Q: What does r2SCAN meta-GGA give for CaGe (Cmcm) (remark: without LO-TO splitting)?
A: The top optical phonon is 224 cm⁻¹.

Q: What does PET-MAD-S 1.6 (machine-learned potential) give for trigonal WIr2Si2 (P-3m1) (remark: doubtful: it relaxed to a cell whose proportions differ from the given one's by over 8%; without LO-TO splitting)?
A: The top optical phonon is 396 cm⁻¹.

Q: What does HSE06 hybrid DFT give for Li5AuCu4 (Cmmm) (remark: without LO-TO splitting)?
A: The top optical phonon is 435 cm⁻¹.

Task: estimate the HISS result for hexagonal ScHfN2 (P63/mmc) (remark: without LO-TO splitting).
Answer: top optical phonon 647 cm⁻¹

Task: estimate the PET-OMat-S (machine-learned potential) result for tetragonal LaFeSb2 (P4/nmm) (remark: not the ground state; without LO-TO splitting).
Answer: top optical phonon 240 cm⁻¹

Q: What does r2SCAN meta-GGA give for rhombohedral Cd2HgZnS4 (R3m) (remark: without LO-TO splitting)?
A: The top optical phonon is 324 cm⁻¹.

Task: estimate the DFT (PBEsol) result for tetragonal Sr4MgAg (P4/mmm) (remark: without LO-TO splitting).
Answer: top optical phonon 164 cm⁻¹

Task: estimate the r2SCAN meta-GGA result for cubic Cu3AsS4 (P-43m) ((001) in-plane biaxial strain of +2.4%, no out-of-plane cell relaxation) (remark: without LO-TO splitting).
Answer: top optical phonon 303 cm⁻¹

Q: What does DFT (PBEsol) give for hexagonal LaAuSi (P63mc) (remark: without LO-TO splitting)?
A: The top optical phonon is 288 cm⁻¹.

Q: What does r2SCAN meta-GGA give for trigonal Al2PSb (P3m1) (under uniaxial strain of +3% in the [11-20] direction) (remark: without LO-TO splitting)?
A: The top optical phonon is 414 cm⁻¹.

Task: estimate the r2SCAN meta-GGA result for cubic LaAgSn (F-43m) (remark: without LO-TO splitting).
Answer: top optical phonon 133 cm⁻¹

Q: What does HSE06+D3(BJ) give for monoclinic LiHgBr3 (C2/m) ((001) in-plane biaxial strain of +1%, no out-of-plane cell relaxation) (remark: without LO-TO splitting)?
A: The top optical phonon is 289 cm⁻¹.

Q: What does DFT (PBEsol) give for tetragonal K2MgTiTe4 (I-42m) (remark: without LO-TO splitting)?
A: The top optical phonon is 283 cm⁻¹.

Q: What does HSE06 hybrid DFT give for orthorhombic SrPtBi2 (Cmmm) (remark: without LO-TO splitting)?
A: The top optical phonon is 153 cm⁻¹.

Task: estimate the PET-OMAD-S (machine-learned potential) result for rhombohedral TaZr3Mo3Al (R3) (remark: without LO-TO splitting).
Answer: top optical phonon 299 cm⁻¹

Task: estimate the HSE06+D3 result for trigonal Mg2Al2S2Se3 (P-3m1) (remark: without LO-TO splitting).
Answer: top optical phonon 583 cm⁻¹